Computed values

formula & symmetry & functional & remark & magnetic moment [μB per atom] \\
\hline
ordered CoI0.5Cl1.5 & C2 & r2SCAN+U+rVV10 & - & 0.0 \\
HfBO & P-3m1 & r2SCAN+rVV10 & - & 0.0 \\
ottemannite Sn2S3 & Pnma & r2SCAN+rVV10 & - & 0.0 \\
LaBiIrO6 & Pc & r2SCAN meta-GGA & - & 0.0 \\
LuCoAl2 & Cmcm & DFT (PBE) & - & 0.0 \\
CsAuSe & Cmcm & HSE06 hybrid DFT & - & 0.0 \\
LaYCu2Ge2H2 & P-3m1 & r2SCAN meta-GGA & - & 0.0 \\
ScZrTaB6 & P6mm & r2SCAN meta-GGA & - & 0.0 \\
Ba2WMoO6 & Fm-3m & r2SCAN meta-GGA & - & 0.2 \\
MgSn(BO3)2 & R-3 & r2SCAN+rVV10 & - & 0.0 \\
FeO(OH) & R3m & r2SCAN meta-GGA & - & 0.6 \\
CuTeSeBr & P2_1/c & r2SCAN+rVV10 & - & 0.0 \\
Li9Sm2Tl5 & C2 & r2SCAN meta-GGA & 4f moments left out & 0.0 \\
CsKPd2F6 & Fm-3m & HSE06 hybrid DFT & - & 0.0 \\
MnFe3Al2 & C2/m & r2SCAN meta-GGA & - & 1.7 \\
ScVPd2Sn2 & I-42d & r2SCAN meta-GGA & - & 0.0 \\